First-principles data

Q: What does r2SCAN+U give for Ni-diopside (CaNiSi$_{2}$O$_{6}$)?
A: The magnetization M is 0.00 μB/atom.

Task: estimate the r2SCAN+rVV10 result for tricalcium aluminate in I4/mmm.
Answer: magnetization M 0.00 μB/atom